{"compound": "a-In-Ga-O (cation ratio In:Ga = 1:2)", "system": "O atom (bonded to 2 Ga; 3.40 Å from the defect) at an O vacancy holding one H (charge -1; as H on metal; the missing O was bonded to 3 Ga; nearest metals Ga at 1.9 Å, Ga at 2.2 Å, Ga at 2.5 Å, Ga at 2.5 Å and Ga at 2.9 Å)", "method": "DFT-r2SCAN", "remark": "such values missed their lab check; a learned potential made the glass; metals trap two of the electrons, and in HSE06 such forms are almost never as stable as charge +1; includes a lasting rearrangement of the glass", "nuclear quadrupole coupling constant C_Q of ¹⁷O [MHz]": -6.37, "electric-field-gradient (EFG) asymmetry η": 0.12}
{"compound": "monoclinic hafnia", "system": "carbon-sulfur pair (CO–SO), charge +1, spin 1/2, on the O site with 3 Hf at a mean 2.08 Å and the O site with 3 Hf at a mean 2.08 Å, about C1 symmetry, nucleus: Hf with 6 O at 2.04 to 2.23 Å and 1 C at 2.37 Å, 2.37 Å from the atom with the most spin", "method": "DD-PBE0 on HSE06 geometries", "remark": "the isotropic part lacks core polarization", "isotropic hyperfine coupling constant of ¹⁷⁷Hf [MHz]": 65.2, "axial part (A∥ − A_iso)/2 of the ¹⁷⁷Hf hyperfine tensor [MHz]": 7.61}
{"compound": "Ni₂Al₃", "space_group": "P3̄m1", "system": "substrate-free layer, 1.2 nm thick, parallel to the (112̄0) plane, 6 atomic layers", "method": "RPBE on rescaled r²SCAN geometries", "Fermi-level DOS per atom [states/(eV atom)]": 0.393}
{"compound": "amorphous Ga-Zn oxide (Ga:Zn = 1:5)", "system": "Zn atom (bonded to 4 O; 3.06 Å from the defect) at interstitial H (charge -1; as H on metal; nearest metals Zn at 1.7 Å, Ga at 1.8 Å, Zn at 2.2 Å, Zn at 3.0 Å and Zn at 3.1 Å)", "method": "HSE06 on r²SCAN geometries", "remark": "such values missed their lab check; a learned potential made the glass; usually not the lowest form at this charge", "⁶⁷Zn NMR quadrupolar coupling parameter C_Q [MHz]": 14.7}
{"compound": "amorphous In-Zn oxide (In:Zn = 1:5)", "system": "O atom (neighbours Zn at 1.91 Å (which has 4 O), Zn at 1.96 Å (3 O), Zn at 2.03 Å (4 O), In at 2.16 Å (5 O); 2.51 Å from the defect) at an O vacancy (charge 0; the missing O was bonded to 1 In and 3 Zn; nearest metals Zn at 1.7 Å, Zn at 1.7 Å, Zn at 1.7 Å, In at 2.5 Å and In at 3.4 Å), 1 eV broadening, energy scale calibrated to ZnO's measured peak", "method": "r²SCAN with half a core hole", "remark": "such values missed their lab check; a learned potential made the glass", "oxygen K-edge photoabsorption onset (defined by σ reaching 0.25 Mb) [eV]": 531.55, "intensity-weighted mean energy of the O K-edge absorption (528–548 eV) [eV]": 538.78, "O K-edge XAS peak position (1st of 2 peaks) [eV]": 535.2, "hν at the 2nd of 2 O K-edge absorption maxima [eV]": 537.7}
{"compound": "Rh(C₂H₄)₂(acac) adsorbed on Rh(211) precovered with 5.6 CH₃ per nm²", "system": "1.78 nm² cell, acac: acetylacetonate", "method": "r²SCAN+rVV10//rev-vdW-DF2", "remark": "the same calculation in rev-vdW-DF2 missed its lab check on clean surfaces; the slab's lower magnetic state isn't used", "binding energy to the surface (negative if bound) [eV]": -1.57}
{"compound": "monoclinic zirconium dioxide", "space_group": "P2₁/c", "system": "nickel substitutional on zirconium (NiZr), net spin 2 μB at charge +2 and 1 μB at charge +1, in a metastable form at charge +1", "method": "DFT-HSE06", "remark": "the same atoms are lower as another defect; such values missed their lab check", "PL band width W(0 K) for electron capture by the +2 state [eV]": 0.47}
{"compound": "rhodium aluminide", "space_group": "Pm3̄m", "system": "iron substitutional on rhodium (FeRh), rich limits set by the pure elements or spontaneous vacancies, ignoring other compounds", "method": "RPBE on r²SCAN geometries", "remark": "not checked against measurements", "Fe impurity formation energy in the Rh-rich limit, referenced to bulk Fe [eV]": 1.10, "Fe impurity formation energy in the Al-rich limit, referenced to bulk Fe [eV]": -0.48}
{"compound": "zirconium mononitride", "space_group": "Fm3̄m", "system": "in compression along [111], other stresses relaxed", "method": "DFT-r2SCAN", "stored elastic energy at 0.8% strain in compression [meV/atom]": 0.8, "stored elastic energy at 2% strain in compression [meV/atom]": 5.0, "stored elastic energy at 4% strain in compression [meV/atom]": 20.2, "stored elastic energy at 6% strain in compression [meV/atom]": 46.7, "stored elastic energy at 8% strain in compression [meV/atom]": 85.0, "stored elastic energy at 10% strain in compression [meV/atom]": 135.1}
{"compound": "hydroxylated α-Al2O3(0001), with 15.3 bridging OH per nm²", "system": "reaction O-AlH2(NEtMe2)* + H2O → O-AlH(OH)(NEtMe2)* + H2 (co-reactant's ligand exchange; following O-H* + AlH3(NEtMe2) → O-AlH2(NEtMe2)* + H2; the grafted Al is bonded to one O and one OH of the surface), 1.37 nm² cell", "method": "ωB97M-V//r²SCAN+rVV10", "remark": "r2SCAN+rVV10 missed its lab check on barriers; other bonds change too", "forward reaction barrier from the adsorbed state [eV]": 0.79, "relative energy of the transition state (zero = separated reactants) [eV]": 0.12, "reverse barrier height with respect to the products in their adsorbed state [eV]": 1.50}
{"compound": "wurtzite gallium(III) nitride", "system": "indium-gallium pair (In_Ga–Gaᵢ), charge +1, atom: In with 4 N at 2.10 to 2.16 Å, part of the defect", "method": "PBEsol ΔSCF on r²SCAN geometries", "remark": "such values missed their lab check, which had only other elements", "In 3d core-level binding energy shift relative to substitutional In on the Ga site in charge state 0 [eV]": 0.51}
{"compound": "Ti diffusion along the coincidence interface of Cu(111) with two sheets of graphene", "system": "matched at 12:13 surface cells, rotated by 16.1°, graphene strained by -1.5% and -1.5%", "method": "RPBE+D4", "remark": "the same calculation in r2SCAN missed its lab check; an idealized interface; its electronic state is unsure; its dispersion energy is unsure", "excess energy of Ti on a substitutional site over the most favorable Ti configuration there [eV]": 0.00, "relative stability of the Ti interstitial/interstitialcy (energy above the lowest-energy Ti state there) [eV]": 1.24}
{"compound": "single Ti adatom at a close-packed step of fcc Co(100)", "method": "transition-state theory on r²SCAN+rVV10 with RPBE's prefactor", "remark": "this method missed its lab check on barriers", "hopping rate per path along the step edge, at its foot, at 25 °C [s⁻¹]": 2.4e+10, "hopping rate per path along the step edge, at its foot, at 100 °C [s⁻¹]": 6e+10}
{"compound": "reaction SiH3CH3* → CH3* + SiH3* on Si-terminated IrSi(011) (axes b < a < c) precovered with 8.9 CH3 per nm²", "system": "1.57 nm² cell", "method": "optB88-vdW//rev-vdW-DF2", "remark": "not checked against measurements; the layer rearranges into a lower form than its reference; the layer has a lower arrangement that the search missed", "energy of reaction with all species adsorbed separately [eV]": 0.54}
{"compound": "a-In-Ga-O (cation ratio In:Ga = 2:1)", "system": "O atom (neighbours Ga at 1.79 Å (which has 4 O), In at 2.04 Å (5 O), In at 2.27 Å (4 O); 3.27 Å from the defect) at an O vacancy (charge 0; the missing O was bonded to 2 In and 1 Ga; nearest metals In at 1.7 Å, In at 1.9 Å, Ga at 2.0 Å, In at 3.6 Å and In at 3.8 Å)", "method": "HSE06 ΔSCF on r²SCAN geometries", "remark": "not checked against measurements; a learned potential made the glass", "XPS chemical shift ΔE_b of the O 1s level relative to its mean in the defect-free film [eV]": -0.60}
{"compound": "VN", "space_group": "P-6m2", "system": "Si on V's site, rich limits set by the pure elements or spontaneous vacancies, ignoring other compounds", "method": "RPBE on r²SCAN geometries", "remark": "not checked against measurements", "Si impurity formation energy in the V-rich limit, referenced to bulk Si [eV]": 3.67, "Si impurity formation energy in the N-rich limit, referenced to bulk Si [eV]": 1.72}
{"compound": "a-In-Zn-O (cation ratio In:Zn = 5:1)", "system": "O atom (bonded to 2 In and 2 Zn at 2.03 to 2.25 Å) (the higher in coupling of 2 such), defect-free, quenched sample 5", "method": "r²SCAN with semicore states", "remark": "such values missed their lab check; a learned potential made the glass", "nuclear quadrupole coupling constant C_Q of ¹⁷O [MHz]": 3.43}
{"compound": "O-vacancy defect near the Hf₀.₅Zr₀.₅O₂(100) (orthorhombic)/Al₂O₃ (amorphous) interface", "system": "1.0 Å into the amorphous Al2O3 from interface 2, at a site bonded to 2 Al + 1 Zr", "method": "DFT-HSE06", "remark": "one site in one model; this method missed its lab check", "A_iso(27Al) of the atom with the highest spin population, q = +1 [MHz]": 636.7}
{"compound": "the reaction Al(C2H5)2(dmap)* → Al(C2H5)(dmap)* + C2H5* on Al/Cu-terminated θ-CuAl2(101)", "system": "dmap: 1-dimethylamino-2-propoxide", "method": "rev-vdW-DF2", "Al-C separation at the saddle point for the dissociating bond [Å]": 2.34, "imaginary frequency of the transition state (magnitude, rigid slab) [cm⁻¹]": 434, "transition-state net Bader charge of the adsorbate [e]": -0.33, "ZPE correction to the forward barrier [eV]": -0.01}
{"compound": "excess fluorine atom in a-Cu₅₀Ta₅₀", "system": "in one cell, at the highest saddle of the easiest endless path, with nearby atoms Cu 2.05, Ta 2.06, Cu 2.38 Å away", "method": "DFT-r2SCAN", "remark": "a learned potential made the glass", "F Bader charge [e]": -0.80, "partial atomic volume Ω_F (rough estimate) [Å3]": 13.2, "max. displacement u_max of the host atoms (reached by Cu) [Å]": 1.16}
{"compound": "low-density a-InGaZnO₄ model with ρ = 4.75 g·cm⁻³", "system": "H atom (neighbours In at 1.76 Å (which has 4 O), Zn at 1.93 Å (3 O); nearest O at 2.67 and 2.92 Å) at an O vacancy holding one H (charge 0; as H on metal; the missing O was bonded to 1 In, 1 Ga and 1 Zn; nearest metals In at 2.1 Å, Zn at 2.1 Å, Ga at 3.0 Å, Ga at 3.5 Å and Zn at 3.7 Å)", "method": "HSE06 on r²SCAN geometries", "remark": "not checked against measurements; a learned potential made the glass; this form is never the stable one in HSE06", "isotropic ¹H HFCC [MHz]": 3.0, "¹H hyperfine interaction along the principal axis of weakest coupling [MHz]": 1.8, "A_mid(¹H) (hyperfine principal value of intermediate magnitude) [MHz]": 1.9, "largest-magnitude principal value of the ¹H hyperfine tensor [MHz]": 5.2}
{"compound": "Ru(tmm)(CO)3 adsorbed on Al-terminated RuAl(100) precovered with 6.2 CH3 per nm²", "system": "1.61 nm² cell, tmm: trimethylenemethane", "method": "optB88-vdW//rev-vdW-DF2", "remark": "the same calculation in rev-vdW-DF2 missed its lab check on clean surfaces", "binding energy to the surface (negative if bound) [eV]": -0.83, "adsorption energy relative to that on the clean surface (positive = destabilized) [eV]": 0.88}
{"compound": "TiAl", "space_group": "P4/mmm", "system": "interstitial He, most stable site, He taken from He gas", "method": "RPBE on rescaled r²SCAN geometries", "remark": "not checked against measurements; run without spin, though r2SCAN would give the crystal moments", "energy of solution ΔE_sol (ZPE not included) [eV]": 3.54, "solution energy including r2SCAN zero-point energy [eV]": 3.66}
{"compound": "α-cristobalite SiO₂(101) surface with 4.9 single silanol groups per nm²", "system": "band of the O-H stretch of hydrogen-bonded OH bonded to Si (the 3rd highest in wavenumber of 3 such; one mode per cell) at the reacting site after the step O-SiMe3* + Sn(NMe2)4 → O-Sn(NMe2)3* + SiMe3(NMe2) (earlier: SiMe3(NMe2) binds at O-H and loses NMe2 as HNMe2), 1.6 nm² cell", "method": "DFT-PBEsol", "remark": "not checked against measurements; the product may have lower forms; rough, from few k-points", "in-plane IR intensity per cell (x + y) [km/mol]": 2200}
{"compound": "non-crystalline Al₂O₃ layer over a non-crystalline InGaZnO₄ underlayer", "system": "O atom (bonded to 1 Ga at 1.97 Å, 1 Zn at 2.09 Å and 2 In at 2.11 to 2.45 Å; 1.2 Å from the defect's centre; 6.8 Å into the amorphous InGaZnO4 from the other interface) at an O vacancy (charge +2; 6.4 Å into the amorphous InGaZnO4 from the interface) in a stack", "method": "HSE06 ΔSCF", "remark": "atoms' shifts narrowly missed their lab check; one small model of the interface; includes a wider rearrangement of the stack; atoms move off their sites; the defect has rebonded away from its first site", "O 1s core-level shift relative to the same atom in the defect-free structure [eV]": 1.22}
{"compound": "amorphous silicon oxycarbide with 9% C and no H (modelled as Si42C10O64)", "system": "reaction Si-C + HCl → Si-Cl + H-C of one molecule with one Si-C bond, at one 1.89 Å bond picked as typical, with the attacked Si bonded to 3 O and 1 C, and the leaving C to 4 Si at angles of 107°, 114° and 117° to the bond", "method": "r²SCAN on r²SCAN+rVV10 geometries", "remark": "not checked against measurements; the glass is a bond-switching model", "energy of the unreacted molecule adjacent to the bond vs. the isolated molecule and guest-free glass [eV]": 1.26}
{"compound": "the aqueous cleavage of the Si-O bond of Si(OH)2F-OSi(OH)3 (a cluster model of SiO2) by H3PO4", "system": "4 further explicit waters, etchant at 1 mol/L, associative path", "method": "ωB97M-V/SMD//B3LYP-D4", "remark": "this method missed its lab check; the change with temperature is unreliable", "activation free energy at 80 °C (largest rise from the reactants or any earlier minimum) [kJ mol⁻¹]": 75.8, "log10 of the pseudo-first-order Eyring rate constant per bond in s⁻¹ at 80 °C and 1 mol/L etchant": 1.7, "activation free energy at 160 °C (largest rise from the reactants or any earlier minimum) [kJ mol⁻¹]": 96.5, "log10 of the pseudo-first-order Eyring rate constant per bond in s⁻¹ at 160 °C and 1 mol/L etchant": 1.3}
{"compound": "substitutional Ta at the Al site of the Σ5 (310)[001] symmetric tilt grain boundary in CsCl-type IrAl", "system": "one solute atom per 0.85 nm²", "method": "DFT-r2SCAN", "remark": "not checked against measurements", "Rice-Wang change in cleavage work per impurity atom (negative when embrittling), impurity left in place on cleavage [eV]": 1.01, "change in work of separation per unit area (solute left in its as-cleaved position) [J/m2]": 0.19, "energy to transfer the solute from a substitutional site in bulk IrAl to the free-surface site where cleavage leaves it [eV]": -0.68}
{"compound": "gas-phase dissociative electron attachment e⁻ + TaCl4(OMe) → TaCl4⁻ + OCH3", "method": "CCSD(T)//ωB97X-D3(BJ)", "remark": "not checked against measurements; a ground state's spin is unsure", "thermodynamic energy threshold E_thr at 0 K [eV]": 2.35}
{"compound": "hexagonal lanthana", "space_group": "P3̄m1", "system": "manganese substitutional on lanthanum (MnLa), charge -1, spin 5/2, about C3v symmetry, nucleus: La with 7 O at 2.35 to 2.81 Å, 5.52 Å from the atom with the most spin", "method": "DFT-HSE06", "atomic spin population (Voronoi partitioning) [electrons]": 0.002}
{"compound": "VSi2", "space_group": "P6222", "system": "free-standing 1.13 nm thick (10-10) film, 17 atomic layers, both faces Si-terminated and cut 0.64 Å above the next Si layer, 300 K, current along [1-210], by projection on atomic spheres", "method": "DFT-r2SCAN", "remark": "magnetic here, unlike the bulk, perhaps spuriously; functionals differ widely on its moments", "G_layer/G_total (ballistic, layer 7 from the top, Si) [%]": 0.6, "G_layer/G_total (ballistic, layer 8 from the top, Si) [%]": 0.5, "G_layer/G_total (ballistic, layer 9 from the top, V) [%]": 22.1, "G_layer/G_total (ballistic, layer 10 from the top, Si) [%]": 0.4, "G_layer/G_total (ballistic, layer 11 from the top, Si) [%]": 0.7, "G_layer/G_total (ballistic, layer 12 from the top, V) [%]": 8.8}
{"compound": "bilayer of H-WSTe (S-W-Te from the bottom) on H-WSTe (Te-W-S from the bottom) midway between AbA BcB and AbA CaC stacking", "system": "sites lettered from the bottom, anions in capitals", "method": "rev-vdW-DF2 in Quantum ESPRESSO on VASP's geometries", "remark": "not checked against measurements; sensitive to the choice of valence shells", "relative energy with respect to AbA BcB stacking [meV per unit cell]": 18.13}